Calculated properties

r²SCAN+rVV10 gives BiGaS<sub>3</sub> (Ama2, orthorhombic) an in-plane electron mass of 0.41 m_0, a m*<sub>DOS</sub> (electrons) of 0.38 m_0, an effective DOS N<sub>c</sub> (T = 300 K) of 5.8e+18 per cm³, an E<sub>CB2</sub> − E<sub>CB1</sub> of 0.24 eV, a hole effective mass of 1.3 m_0 and an in-plane m<sub>h</sub>* of 1.1 m_0.
r²SCAN predicts that La<sub>6</sub>NiPt<sub>2</sub> (P2<sub>1</sub>/c, monoclinic) has a DOS at E<sub>F</sub> with SOC of 0.92 per eV per atom and an atomization energy per atom with SOC of 4.86 eV atom⁻¹.
r²SCAN predicts that C<sub>2</sub>Hf<sub>3</sub> (Fddd, orthorhombic) has a bare conduction-electron plasma energy E<sub>p</sub> of 2.82 eV, a minimum unscreened plasma energy over polarizations of 2.45 eV, an energy of the lowest-lying plasmon of 20.29 eV, a fraction of incident sunlight absorbed by an opaque specimen of 51 %, a VLT (10 nm film) of 32 % and a width of the hyperbolic region of 0.00 eV.
r²SCAN predicts that AgO<sub>8</sub>S<sub>2</sub>Y (P2<sub>1</sub>/m, monoclinic) has a m*<sub>h</sub>,b of 0.85 m_0 and a m<sub>h</sub>* (∥ a) of 4.7 m_0.
r²SCAN predicts that Ga<sub>6</sub>In<sub>2</sub>Zn (P2/m, monoclinic) has an elastic tensor component C<sub>44</sub> of 17.4 GPa, an elastic tensor component C<sub>55</sub> of 13.3 GPa, an elastic tensor component C<sub>66</sub> of 5.2 GPa, an elastic tensor component C<sub>15</sub> of 3.5 GPa, an elastic tensor component C<sub>25</sub> of -1.7 GPa and an elastic tensor component C<sub>35</sub> of 3.4 GPa.
r²SCAN predicts that AlLa<sub>2</sub>Sn (P2<sub>1</sub>/m, monoclinic) has an average Bader volume per La atom of 27.6 Å³, an average Bader volume per Al atom of 29.1 Å³ and an average Bader volume per Sn atom of 40.2 Å³.
r²SCAN gives Ba2SrRe2N6 (C2/m) a theoretical min. direct gap of 2.21 eV and a theoretical fundamental gap including spin–orbit effects of 1.95 eV.
HSE gives Rb2CoAgH6 (P-3m1) a theoretical band gap of 3.56 eV.
r²SCAN predicts that C<sub>2</sub>GeSnZr<sub>4</sub> (P-6m2, hexagonal) has an average interband contribution to Im(ε) in the 800–2500 nm range of 26.
r²SCAN gives Mg<sub>10</sub>SrZn<sub>2</sub> (Fmmm, orthorhombic) a Zn 3d electron count per atom (filled states) of 10 and an occupied Zn 3d band center relative to the Fermi level of -7.46 eV.
r²SCAN predicts that ScSe<sub>6</sub>Y<sub>5</sub> (C2/m, monoclinic) has a formation energy from the elements of -1.97 eV atom⁻¹.
r²SCAN predicts that Co<sub>3</sub>Ni (P-6m2, hexagonal) has a Co 3d PDOS at E<sub>F</sub> (states/eV/Co atom) of 0.64 and a Ni 3d PDOS at E<sub>F</sub> (states/eV/Ni atom) of 0.65.